DFT results

With r2SCAN, we obtain for Sr3Cu2O4Cl2 (I4/mmm) a Cu–O nearest-neighbor distance of 1.97 Å, a Sr–O nearest-neighbor distance of 2.58 Å and a Cu–Cl nearest-neighbor distance of 2.90 Å.
Calculations on NpSbBr6 (C2, no. 5) with r2SCAN+rVV10 yield a Sb–Br nearest-neighbor distance of 2.81 Å and a Np–Br nearest-neighbor distance of 2.89 Å.
Calculations on ordered K0.5Na0.5GeCl3 (C2/c, no. 15) with r2SCAN+rVV10 yield a Ge–Cl nearest-neighbor distance of 2.32 Å, a Na–Cl nearest-neighbor distance of 2.78 Å and a K–Cl nearest-neighbor distance of 3.10 Å.
Calculations on Cs4HI2Br (P2/m, no. 10) with r2SCAN+rVV10 yield a Cs–H nearest-neighbor distance of 3.38 Å, a Cs–Br nearest-neighbor distance of 3.56 Å and a Cs–I nearest-neighbor distance of 3.73 Å.
With r2SCAN, we obtain for Na2HfSe3 (C2/m, no. 12) a Hf–Se nearest-neighbor distance of 2.68 Å and a Na–Se nearest-neighbor distance of 2.86 Å.
With r2SCAN, we obtain for SrMgPdZn (R3m) a Mg–Pd nearest-neighbor distance of 2.65 Å, a Mg–Zn nearest-neighbor distance of 2.71 Å and a Sr–Pd nearest-neighbor distance of 3.06 Å.
With r2SCAN, we obtain for Al2O3 (C2/m, no. 12) an Al–O nearest-neighbor distance of 1.74 Å.
With r2SCAN+rVV10, we obtain for Bi4VTe7 (P-3m1, no. 164) a V–Te nearest-neighbor distance of 2.90 Å and a Bi–Te nearest-neighbor distance of 3.04 Å.